Computed values

Q: What does r2SCAN give for YCo2B2 (C2/c)?
A: The average Bader charge of Y is 1.74 e, the average Bader charge of Co is -0.28 e and the average Bader charge of B is -0.59 e.

Task: estimate the r2SCAN result for RuIrPdPt (P4mm).
Answer: average Bader charge of Ru 0.38 e, average Bader charge of Ir -0.13 e, average Bader charge of Pd 0.03 e and average Bader charge of Pt -0.28 e